Calculated properties

ωB97M-V/SMD//B3LYP-D4 predicts that aqueous-phase Si–H bond scission by H2O with H3PO4 assistance in the Si model cluster SiH(SiH3)2-H (3 more waters included explicitly, 1 mol dm⁻³ etchant, proceeds directly with no adduct) (remark: this method missed its lab check) has an electronic energy of the entrance-channel complex relative to the separated-reactant asymptote of -24.6 kJ mol⁻¹, an electronic energy of the transition state relative to the separated reactants (Si-O forms, Si-H breaks and 4 H transfers) of 85.8 kJ/mol and an electronic energy of the post-reaction complex with respect to the separated reactants of -43.2 kJ mol⁻¹. ωB97M-V/SMD//B3LYP-D4 predicts that the aqueous cleavage of the Si-H bond of Si(OSiH3)3-H (a cluster model of silicon's native oxide) by water (helped by ethylenediamine) (explicit solvation by 3 further H2O, 1 mol dm⁻³ etchant, by an associative mechanism) (remark: this method missed its lab check) has an electronic energy of the entrance-channel complex relative to the separated-reactant asymptote of -32.7 kJ mol⁻¹, a ΔEel(separated reactants → TS1, Si–O formation + H transfer) of -1.6 kJ mol⁻¹, an electronic energy of the adduct intermediate relative to the separated reactants of -53.0 kJ mol⁻¹, an electronic energy of the second transition state relative to the separated reactants (Si-H breaks and 2 H transfers) of 4.1 kJ/mol and an electronic energy of the post-reaction complex with respect to the separated reactants of -119.2 kJ mol⁻¹. ωB97M-V/SMD//B3LYP-D4 predicts that H3O⁺-assisted Si–N scission of Si(OSiH3)(NH2)2-NHSiH3 (SiON cluster model) by HF in water (with 3 extra water molecules treated explicitly, 1 mol L⁻¹ preassembled etchant, via an associative pathway) (remark: this method missed its lab check) has an electronic energy of the entrance-channel complex relative to the separated-reactant asymptote of -94.8 kJ mol⁻¹, a ΔEel(separated reactants → TS1, Si–F formation + H transfer) of -84.8 kJ mol⁻¹, an electronic energy of INT1 (adduct) relative to the isolated reactants of -132.6 kJ mol⁻¹, an Eel(TS2, 2 H transfers) − Eel(separated reactants) of -133.4 kJ mol⁻¹, an electronic energy of the second reaction intermediate (adduct) measured from the reactants at infinite separation of -181.5 kJ mol⁻¹ and an electronic energy at the third saddle point (forming Si···O bond) with the separated reactants taken as zero of -154.5 kJ mol⁻¹. ωB97M-V/SMD//B3LYP-D4 predicts that the wet-etch reaction in which aqueous F⁻ breaks the Si-Si bond of silicon modeled as a SiH2(SiH3)-SiH3 cluster (1 further explicit water, etchant at 1 mol/L, associative path) (remark: this method missed its lab check; with so few waters the separated reactants lie too high, so the etchant seems too reactive) has an electronic energy of the entrance-channel complex relative to the separated-reactant asymptote of -25.3 kJ mol⁻¹, an electronic energy change from the separated reactants to the first transition state (forming the Si-F bond) of -15.5 kJ mol⁻¹, an electronic energy of INT1 (adduct) relative to the isolated reactants of -28.9 kJ mol⁻¹, an electronic energy of the second transition state (Si–Si bond breaking) with respect to the isolated reactants of 17.9 kJ mol⁻¹, an electronic energy of IM2 (bond cleaved, new group attached to the centre) with respect to the isolated reactants of 16.3 kJ mol⁻¹ and an electronic energy of the third intermediate relative to the separated reactants (with the bond broken and a new group on the center) of 12.6 kJ/mol. ωB97M-V/SMD//B3LYP-D4 predicts that Sc-O bond breaking by HF2⁻(aq) in Sc2O3 modeled as a Sc(OH)F(H2O)-OSc(OH)2(H2O) cluster (3 extra explicit H2O, [etchant] = 1 M, incoming ligand coordinates to the metal first) (remark: this method missed its lab check; includes the metal's uptake of water; the metal may hold too few waters; forms with a further bridge, which can be much lower, were left out) has an electronic energy of the entrance-channel complex relative to the separated-reactant asymptote of -153.5 kJ mol⁻¹, an electronic energy change from the separated reactants to the first transition state (forming the Sc-F bond) of -144.3 kJ mol⁻¹, an electronic energy of the first intermediate (bond intact, new non-water ligand on the metal) relative to the separated reactants of -213.9 kJ mol⁻¹, an electronic energy of TS2 (Sc–F bond formation) relative to separated reactants of -172.3 kJ mol⁻¹, a ΔE_elec (separated reactants → Int2, bond intact, new metal-bound group other than H2O) of -240.0 kJ mol⁻¹ and a TS3 electronic energy (Sc-O bond breaks, vs. free reactants) of -186.0 kJ mol⁻¹. ωB97M-V/SMD//B3LYP-D4 predicts that the aqueous cleavage of the Sc-N bond of Sc(OH)2(H2O)-NHSc(OH)2(H2O) (a cluster model of ScN) by H2O2 (keeping its O-O bond) (3 extra explicit H2O, [etchant] = 1 M, incoming ligand coordinates to the metal first) (remark: this method missed its lab check; includes the metal's uptake of water; the metal may hold too few waters; forms with a further bridge, which can be much lower, were left out) has an electronic energy of the entrance-channel complex relative to the separated-reactant asymptote of -136.9 kJ mol⁻¹, an electronic energy change from the separated reactants to the first transition state (forming the Sc-O bond) of -129.8 kJ mol⁻¹, an electronic energy of the first intermediate (bond intact, new non-water ligand on the metal) relative to the separated reactants of -151.3 kJ mol⁻¹, a TS2 electronic energy (H transfer, vs. free reactants) of -144.6 kJ mol⁻¹, a ΔE_elec (separated reactants → Int2, bond intact, new metal-bound group other than H2O) of -154.7 kJ mol⁻¹ and a ΔEel(TS3, Sc–N cleavage + H transfer) vs. separated reactants of -104.0 kJ mol⁻¹. ωB97M-V/SMD//B3LYP-D4 gives Ta–O bond cleavage in TaO(OH)2-OTaO(OH)2 (a cluster model of Ta2O5) by H2SO4 in aqueous solution (via initial addition of the incoming ligand to the metal, 1 M etchant as a preformed complex, 3 added explicit waters) (remark: this method missed its lab check; includes the metal's uptake of water; the metal may hold too few waters; forms with a further bridge, which can be much lower, were left out) an electronic energy of the entrance-channel complex relative to the separated-reactant asymptote of -174.6 kJ mol⁻¹, a ΔEel(separated reactants → TS1, Ta–O formation + H transfer) of -165.7 kJ mol⁻¹, an electronic energy of the first intermediate (bond intact, new non-water ligand on the metal) relative to the separated reactants of -215.9 kJ mol⁻¹, a TS2 electronic energy (H transfer, vs. free reactants) of -169.9 kJ mol⁻¹, a ΔE_elec (separated reactants → Int2, bond intact, new metal-bound group other than H2O) of -190.1 kJ mol⁻¹ and a relative electronic energy of TS3 (H transfer, separated reactants set to zero) of -161.1 kJ mol⁻¹. ωB97M-V/SMD//B3LYP-D4 gives the oxidation of the Si-Si bond in the SiGe cluster model SiH(GeH3)(SiH3)-SiH3 by aqueous H2O2 (with 3 extra water molecules treated explicitly, 1 mol L⁻¹ etchant, oxidation via a multistep mechanism) (remark: this method missed its lab check) an electronic energy of the entrance-channel complex relative to the separated-reactant asymptote of -24.0 kJ mol⁻¹, an Eel(TS1) − Eel(separated reactants) for Si–O bond formation with 2 H transfers of 53.0 kJ mol⁻¹, an electronic energy of the intermediate relative to the separated reactants (with the bond whole) of 50.3 kJ/mol, an electronic energy of the second transition state relative to the separated reactants (Si-O forms, Si-Si breaks, O-O breaks and H transfer) of 75.3 kJ/mol and an electronic energy of the post-reaction complex with respect to the separated reactants of -512.6 kJ mol⁻¹. ωB97M-V/SMD//B3LYP-D4 gives the aqueous cleavage of the Hf-N bond of Hf(NH2)3-NHHf(NH2)3 (a cluster model of a nitrogen-rich nitride of Hf) by HF (3 further explicit waters, etchant at 1 mol/L, a path on which the metal first binds the new group) (remark: this method missed its lab check; includes the metal's uptake of water; the metal may hold too few waters; forms with a further bridge, which can be much lower, were left out) an electronic energy of the entrance-channel complex relative to the separated-reactant asymptote of -494.3 kJ mol⁻¹, an electronic energy change from the separated reactants to the first transition state (forming the Hf-F bond) of -491.6 kJ mol⁻¹, an electronic energy of the intermediate (bond intact, new non-water ligand on the metal) relative to separated reactants of -560.2 kJ mol⁻¹, a TS2 electronic energy (Hf-N bond breaks, vs. free reactants) of -507.5 kJ mol⁻¹ and an electronic energy of the post-reaction complex with respect to the separated reactants of -517.5 kJ mol⁻¹. ωB97M-V/SMD//B3LYP-D4 gives the aqueous cleavage of the Si-H bond of Si(SiH3)(PH2)(OH)-H (a cluster model of silicon with phosphorus) by HF (3 further explicit waters, etchant at 1 mol/L, associative path) (remark: this method missed its lab check) an electronic energy of the entrance-channel complex relative to the separated-reactant asymptote of -27.3 kJ mol⁻¹, an Eel(TS1) − Eel(separated reactants) for Si–F bond formation with 2 H transfers of -2.6 kJ mol⁻¹, an electronic energy of the adduct intermediate relative to the separated reactants of -10.1 kJ mol⁻¹, an electronic energy of the second transition state (Si–H bond breaking with hydrogen transfer) with respect to the isolated reactants of 20.6 kJ mol⁻¹ and an electronic energy of the post-reaction complex with respect to the separated reactants of -103.2 kJ mol⁻¹. ωB97M-V/SMD//B3LYP-D4 predicts that the aqueous cleavage of the Si-O bond of Si(OH)2-O in the ring Si(OH)2O(Si(OH)2O)3 (a cluster model of SiO2) by acid hydrolysis with H3O⁺ (explicit solvation by 3 further H2O, 1 mol dm⁻³ etchant, by an associative mechanism) (remark: this method missed its lab check; probably too high, as the hydronium must stay beside the bond) has an electronic energy of the entrance-channel complex relative to the separated-reactant asymptote of -62.5 kJ mol⁻¹, an electronic energy change from the separated reactants to the first transition state (forming the Si-O bond) of -15.1 kJ mol⁻¹, an electronic energy of INT1 (adduct) relative to the isolated reactants of -16.7 kJ mol⁻¹, a TS2 electronic energy (H transfer, vs. free reactants) of 2.0 kJ mol⁻¹, an electronic energy of the second reaction intermediate (adduct) measured from the reactants at infinite separation of -1.3 kJ mol⁻¹ and a ΔEel(TS3, Si–O cleavage + H transfer) vs. separated reactants of 5.0 kJ mol⁻¹. ωB97M-V/SMD//B3LYP-D4 predicts that HF2⁻-mediated Si–N bond breaking in the Si(NH2)2(OH)-NH2 cluster model of silicon nitride in water (explicit solvation by 3 further H2O, 1 mol dm⁻³ etchant, by an associative mechanism) (remark: this method missed its lab check) has an electronic energy of the entrance-channel complex relative to the separated-reactant asymptote of -61.4 kJ mol⁻¹, an electronic energy change from the separated reactants to the first transition state (forming the Si-F bond) of -35.9 kJ mol⁻¹, an electronic energy of INT1 (adduct) relative to the isolated reactants of -110.9 kJ mol⁻¹, an electronic energy of the second reaction intermediate (adduct) measured from the reactants at infinite separation of -112.0 kJ mol⁻¹, a TS2 electronic energy (Si-N bond breaks, vs. free reactants) of -85.4 kJ mol⁻¹ and an electronic energy of the post-reaction complex with respect to the separated reactants of -105.2 kJ mol⁻¹. ωB97M-V/SMD//B3LYP-D4 gives the aqueous oxidation of the Si-H bond of Si(OSiH3)(SiH3)(OH)-H (a cluster model of silicon with oxygen) by H2O2 (with 3 extra water molecules treated explicitly, 1 mol L⁻¹ etchant, oxidation via a multistep mechanism) (remark: this method missed its lab check) an electronic energy of the entrance-channel complex relative to the separated-reactant asymptote of -33.7 kJ mol⁻¹, a ΔEel(separated reactants → TS1, Si–O formation + H transfer) of 8.4 kJ mol⁻¹, an electronic energy of the adduct intermediate relative to the separated reactants of 4.6 kJ mol⁻¹, an electronic energy of the second transition state relative to the separated reactants (H-O forms, Si-H breaks, O-O breaks and H transfer) of 58.8 kJ/mol and an electronic energy of the post-reaction complex with respect to the separated reactants of -498.6 kJ mol⁻¹. ωB97M-V/SMD//B3LYP-D4 gives Si-O hydrolysis of Si(OH)3-OTi(OH)3(aq) by H2O (Ti silicate cluster) (microsolvated by 3 additional waters, in pure water, associative channel) (remark: this method missed its lab check; includes the metal's uptake of water; the metal may hold too few waters; forms with a further bridge, which can be much lower, were left out) an electronic energy of the entrance-channel complex relative to the separated-reactant asymptote of -64.6 kJ mol⁻¹, a ΔEel(separated reactants → TS1, Si–O formation + H transfer) of -0.9 kJ mol⁻¹, an electronic energy of the adduct intermediate relative to the separated reactants of -1.5 kJ mol⁻¹, a TS2 electronic energy (Si-O bond breaks, vs. free reactants) of -4.1 kJ mol⁻¹ and an electronic energy of the post-reaction complex with respect to the separated reactants of -37.7 kJ mol⁻¹. ωB97M-V/SMD//B3LYP-D4 gives the reaction in which HF, acting with HCl, splits the Si–O bond of Si(CH3)3–OSiH3 (a cluster model of a low-dielectric-constant organosilicate) in water (3 extra explicit H2O, [preassociated etchant] = 1 M, direct route, no adduct) (remark: this method missed its lab check) an electronic energy of the entrance-channel complex relative to the separated-reactant asymptote of -34.3 kJ mol⁻¹, an electronic energy of the transition state relative to the separated reactants (Si-F forms, Si-O breaks and 3 H transfers) of 21.6 kJ/mol and an electronic energy of the post-reaction complex with respect to the separated reactants of -51.6 kJ mol⁻¹. ωB97M-V/SMD//B3LYP-D4 predicts that the aqueous oxidation of the Ge-Ge bond of GeH2(GeH3)-GeH3 (a cluster model of germanium) by HO2⁻ (3 further explicit waters, etchant at 1 mol/L, one-step oxidation) (remark: this method missed its lab check) has an electronic energy of the entrance-channel complex relative to the separated-reactant asymptote of -26.8 kJ mol⁻¹ and an electronic energy of the post-reaction complex with respect to the separated reactants of -373.6 kJ mol⁻¹. ωB97M-V/SMD//B3LYP-D4 predicts that Si–N bond cleavage by F⁻ in the silicon nitride cluster model Si(OH)3-NH2 in aqueous solution (no further explicit waters, etchant at 1 mol/L, associative path) (remark: this method missed its lab check; with so few waters the separated reactants lie too high, so the etchant seems too reactive) has an electronic energy of the entrance-channel complex relative to the separated-reactant asymptote of -53.7 kJ mol⁻¹, an electronic energy change from the separated reactants to the first transition state (forming the Si-F bond) of -18.0 kJ mol⁻¹, an electronic energy of the adduct intermediate relative to the separated reactants of -65.8 kJ mol⁻¹, a TS2 electronic energy (Si-N bond breaks, vs. free reactants) of -52.6 kJ mol⁻¹ and an electronic energy of the post-reaction complex with respect to the separated reactants of -98.9 kJ mol⁻¹. ωB97M-V/SMD//B3LYP-D4 predicts that the aqueous cleavage of the Si-O bond of SiF3-OSO2OH (a cluster model of SiO2 in sulfuric acid) by H3PO4 (explicit solvation by 3 further H2O, 1 mol dm⁻³ etchant, by an associative mechanism) (remark: this method missed its lab check) has an electronic energy of the entrance-channel complex relative to the separated-reactant asymptote of -105.3 kJ mol⁻¹, an electronic energy change from the separated reactants to the first transition state (forming the Si-O bond) of -102.3 kJ mol⁻¹, an electronic energy of INT1 (adduct) relative to the isolated reactants of -130.8 kJ mol⁻¹, an electronic energy of TS2 (Si–O bond formation) relative to separated reactants of -110.8 kJ mol⁻¹, an electronic energy of the second reaction intermediate (adduct) measured from the reactants at infinite separation of -155.2 kJ mol⁻¹ and a ΔEel(TS3, Si–O cleavage + H transfer) vs. separated reactants of -102.4 kJ mol⁻¹. ωB97M-V/SMD//B3LYP-D4 gives Ta–N bond scission in TaO(OH)2-NHTaO(OH)2 (oxidized Ta nitride surface cluster) by aqueous H2O2 with retention of the O–O bond (3 extra explicit H2O, [etchant] = 1 M, incoming ligand coordinates to the metal first) (remark: this method missed its lab check; includes the metal's uptake of water; the metal may hold too few waters; forms with a further bridge, which can be much lower, were left out) an electronic energy of the entrance-channel complex relative to the separated-reactant asymptote of -158.0 kJ mol⁻¹, an electronic energy change from the separated reactants to the first transition state (forming the Ta-O bond) of -155.5 kJ mol⁻¹, an electronic energy of the first intermediate (bond intact, new non-water ligand on the metal) relative to the separated reactants of -168.9 kJ mol⁻¹, an Eel(TS2, 2 H transfers) − Eel(separated reactants) of -152.0 kJ mol⁻¹, a ΔE_elec (separated reactants → Int2, bond intact, new metal-bound group other than H2O) of -167.8 kJ mol⁻¹ and an electronic energy of the post-reaction complex with respect to the separated reactants of -200.2 kJ mol⁻¹. ωB97M-V/SMD//B3LYP-D4 predicts that Ga–N bond cleavage in Ga(OH)2(H2O)-NHGa(OH)2(H2O) (a cluster model of GaN) by HF in aqueous solution (3 extra explicit H2O, [etchant] = 1 M, incoming ligand coordinates to the metal first) (remark: this method missed its lab check; includes the metal's uptake of water; the metal may hold too few waters; forms with a further bridge, which can be much lower, were left out) has an electronic energy of the entrance-channel complex relative to the separated-reactant asymptote of -85.6 kJ mol⁻¹, a ΔEel(separated reactants → TS1, Ga–F formation + H transfer) of -50.4 kJ mol⁻¹, an electronic energy of the intermediate (bond intact, new non-water ligand on the metal) relative to separated reactants of -106.6 kJ mol⁻¹, a TS2 electronic energy (Ga-N bond breaks, vs. free reactants) of -39.8 kJ mol⁻¹ and an electronic energy of the post-reaction complex with respect to the separated reactants of -109.7 kJ mol⁻¹. ωB97M-V/SMD//B3LYP-D4 gives Si-N bond breaking by OH⁻(aq) in SiCN modeled as a Si(CH3)(NH2)2-NHSiH3 cluster (explicit solvation by 3 further H2O, 1 mol dm⁻³ etchant, by an associative mechanism) (remark: this method missed its lab check) an electronic energy of the entrance-channel complex relative to the separated-reactant asymptote of -37.3 kJ mol⁻¹, an electronic energy change from the separated reactants to the first transition state (forming the Si-O bond) of -6.7 kJ mol⁻¹, an electronic energy of the adduct intermediate relative to the separated reactants of -33.5 kJ mol⁻¹, an electronic energy of TS2 (Si-N bond cleavage and H transfer) relative to the separated reactants of 0.6 kJ mol⁻¹ and an electronic energy of the post-reaction complex with respect to the separated reactants of -86.6 kJ mol⁻¹. ωB97M-V/SMD//B3LYP-D4 predicts that Si-Ge bond oxidation in SiGe (modeled as a SiF3-GeH3 cluster) by peracetic acid (PAA) in aqueous solution (with 3 extra water molecules treated explicitly, 1 mol L⁻¹ etchant, oxidation via a multistep mechanism) (remark: this method missed its lab check) has an electronic energy of the entrance-channel complex relative to the separated-reactant asymptote of -28.9 kJ mol⁻¹, a ΔEel(separated reactants → TS1, Si–O formation + H transfer) of -17.2 kJ mol⁻¹, an electronic energy of the adduct intermediate relative to the separated reactants of -34.0 kJ mol⁻¹, an electronic energy of the second transition state relative to the separated reactants (Ge-O forms, Si-Ge breaks, O-O breaks and H transfer) of -5.4 kJ/mol and an electronic energy of the post-reaction complex with respect to the separated reactants of -523.4 kJ mol⁻¹. ωB97M-V/SMD//B3LYP-D4 predicts that the aqueous cleavage of the B-N bond of B(OH)2-NHSiH3 (a cluster model of SiBN) by HF with H3O⁺ (3 further explicit waters, etchant at 1 mol/L, its parts already together, associative path) (remark: this method missed its lab check) has an electronic energy of the entrance-channel complex relative to the separated-reactant asymptote of -37.2 kJ mol⁻¹, a ΔEel(separated reactants → TS1, B–F formation + H transfer) of -35.3 kJ mol⁻¹, an electronic energy of the adduct intermediate relative to the separated reactants of -93.0 kJ mol⁻¹, a TS2 electronic energy (B-N bond breaks, vs. free reactants) of -50.4 kJ mol⁻¹ and an electronic energy of the post-reaction complex with respect to the separated reactants of -96.0 kJ mol⁻¹. ωB97M-V/SMD//B3LYP-D4 predicts that the aqueous cleavage of the Ge-S bond of GeH2(OH)-SGeH3 (a cluster model of GeS2) by OH⁻ (3 further explicit waters, etchant at 1 mol/L, associative path) (remark: this method missed its lab check) has an electronic energy of the entrance-channel complex relative to the separated-reactant asymptote of -57.9 kJ mol⁻¹, a ΔEel(separated reactants → TS1, Ge–O formation + H transfer) of -20.5 kJ mol⁻¹, an electronic energy of the adduct intermediate relative to the separated reactants of -55.5 kJ mol⁻¹ and an electronic energy of the post-reaction complex with respect to the separated reactants of -80.2 kJ mol⁻¹.